Within r2SCAN+rVV10, the (2×2) phase of oxygen on Ru(0001) (0.25 monolayer, threefold hcp sites) after fluorine adsorption to a coverage of 4.0 atoms nm⁻² (1.01 nm² supercell) (remark: this method missed its lab check on level shifts) is found to have a vacuum level relative to the Fermi level of 6.78 eV and a work function shift with respect to the unmodified surface of 1.49 eV.